Simulation summary

compound	symmetry	system	method	remark	result
orthorhombic GaCu₂CaGe	Imm2, #44	-	MACE-MPA-0 (machine-learned potential)	-	incompressibility 69 GPa
Cu2ZnSiSe3Te	Cm	neutral Zn-on-Si antisite, 32-atom cell, from the pure elements	PBEsol	-	formation energy -0.03 eV
CdAs2	I4122	Bi substituting for Cd, 1 in 8	r²SCAN	-	lattice parameter along the a axis 8.064 Å; unit-cell edge length c 4.839 Å; average distance from the impurity site to the 4 nearest atoms 2.925 Å; ΔV/V (per-atom volumes) 3.125 %
rhombohedral WMn₃O₆	R3̄, #148	neutral vacancy on the W sublattice (site 2 of 2), supercell size: 40 atoms	Hartree-Fock	not the ground state	net spin magnetic moment per cell 54 μ_B; maximum local spin moment 4.492 μ_B
PtBiSb	P213	(001) surface, 9.9 Å film	PBEsol	-	surface energy 0.73 J/m^2
trigonal Al₂AgCo	P3̄m1, #164	(112̄0) slab, film 8.5 angstroms in thickness	r²SCAN	-	magnetic moment 0.31 Bohr magnetons per atom
hexagonal Al₅W	P6₃22, #182	-	HISS	-	electronic DOS in a window of about ±0.4 eV centered on the Fermi energy 0.151 states/eV per atom
BaPt2Au3	P6/mmm	neutral Pt vacancy, 36-atom cell, from the pure elements	PBEsol	-	formation energy 0.30 eV
hexagonal VNb₄Ta₂N₇	P6̄m2, #187	-	PBEsol	-	ΔHf -1.31 eV/atom
Sc2In2GaN5	C2/m	(110) surface, 12.1 Å film	HSE06	-	calculated energy gap 1.59 eV
NbMo11Al4	I-42m	neutral Nb-on-Mo antisite (site 1 of 3), 32-atom cell	r2SCAN+SOC	-	electronic DOS in a window of about ±0.4 eV centered on the Fermi energy 0.384 states/eV per atom
monoclinic Sc₅GeSe₅	C2/m, #12	-	HSE06	-	electronic DOS in a window of about ±0.4 eV centered on the Fermi energy 0.197 states/eV per atom
ScHfRhZn	P4mm	(110) surface, 9.1 Å film	PET-OMat-S (machine-learned potential)	-	surface energy 1.39 J/m^2
rhombohedral RuNi₂CaO₆	R3, #146	neutral vacancy on the Ni sublattice (site 2 of 2), 40-atom supercell, referenced to the pure elements	r2SCAN+rVV10	-	formation energy 2.11 eV
Mn2Fe3PtNi2	Pm	neutral Ni-on-Mn antisite (next to 6 Fe, 3 Mn, 1 Ni and 2 Pt), 32-atom cell, from the pure elements	PBEsol	doubtful: the cells may be in different spin or electronic states, so their differences needn't come from the stated change	formation energy 0.01 eV
orthorhombic SnGa₂Ti₅	Fmmm, #69	neutral Sn on the Ti site (site 3 of 3), 32-atom supercell, referenced to the pure elements	r²SCAN	doubtful: it includes the strain energy of another functional's geometry	formation energy 1.28 eV
SrCa3Cu4	P3m1	Sc substituting for Ca (site 3 of 3), 1 in 12	SevenNet-l3i5 (machine-learned potential)	-	substitutional energy 0.55 eV
orthorhombic FeTaGe	Pnma, #62	-	TM	-	electronic DOS in a window of about ±0.4 eV centered on the Fermi energy 0.720 states/eV per atom
NiBi2F8	C2/m	sheet, 1 layer	PBEsol+DMFT	not the ground state	maximum dynamically screened moment of a d shell in the paramagnetic state 1.939 μ_B; maximum equal-time d-shell moment 1.954 μ_B
ZrTiPdIn	P4mm	neutral Zr-on-In antisite, 32-atom cell	r²SCAN	-	mean radial displacement of the defect's first coordination shell (positive outward) -0.010 Å; max. displacement of host atoms 0.162 Å
CaRh2GaGe	P4/nmm	-	PET-OMAD-S (machine-learned potential)	-	mean atomic volume 17.5 Å3/atom
monoclinic AgSeO₃	P2₁/m, #11	nanosheet, 1L nanosheet	HSE06+D3(BJ)	-	electronic DOS in a window of about ±0.2 eV centered on the Fermi energy 0.290 states/eV per atom
hexagonal TaSe₂	P6̄m2, #187	Ge-on-Se substitution (site 1 of 4), 1 out of 24	HSE06+D3(BJ)	-	substitutional energy 2.95 eV
rhombohedral ZnPt₃Ca₂	R3̄m, #166	neutral O at an interstitial site, 24-atom supercell, referenced to the pure elements	r²SCAN	-	formation energy -1.52 eV
D019 InNi₃	-	(101̄0) slab, film 9.1 angstroms in thickness	HSE06	-	magnetic moment 0.47 Bohr magnetons per atom
tetragonal ZnIr₃V₂	P4/mmm, #123	-	r²SCAN	-	electronic DOS in a window of about ±0.4 eV centered on the Fermi energy 0.806 states/eV per atom
Sc2Ni5Cu5	Pmmm	-	r²SCAN	-	lattice parameter along the a axis 3.939 Å; unit-cell parameter b 4.790 Å; unit-cell edge length c 8.269 Å
orthorhombic SnInCu₂	Pmmn, #59	(100) slab, film 8.2 angstroms in thickness	HISS+SOC	-	vacuum work function 4.52 eV
trigonal Pt₂MgSrSi₂	P3̄m1, #164	-	HSE06	-	calculated energy gap 0.00 eV
orthorhombic ZnCuBa₂	Amm2, #38	-	PBEsol	-	incompressibility 19 GPa
orthorhombic WSSe	Pnma, #62	neutral vacancy on the W sublattice, 24-atom supercell, referenced to the pure elements	N12	doubtful: it includes the strain energy of another functional's geometry	formation energy 5.51 eV
rhombohedral Al₄InP₄As	R3m, #160	(112̄0) slab, film 7.9 angstroms in thickness	PBEsol+D3(BJ)	doubtful: it includes the strain energy of another functional's geometry	surface energy 1.13 J/m^2